compound	symmetry	case	theory	remark	result
CuCNS	P6_3mc, No. 186	substitutional Ca on the Cu site (CaCu), 1 of 8 replaced	PET-OMat-S (machine-learned potential)	-	substitutional energy -2.46 eV
Rh3W	C2/m, No. 12	neutral antisite W on the Rh sublattice (WRh) (site 2 of 3), Rh-rich limit, 32-atom supercell	DFT-HSE06	doubtful: it includes the strain energy of another functional's geometry	energy of formation 2.33 eV
Cu2RhSc3 (10-10)	P-3m1, No. 164	slab thickness = 3.9 Å	DFT-PBEsol	-	specific surface energy 1.63 J m-2
RhLa4	I4_1/amd, No. 141	-	MVS	-	near-Fermi-level density of states (DOS, window half-width ≈ 0.4 eV) 1.153 states/eV per atom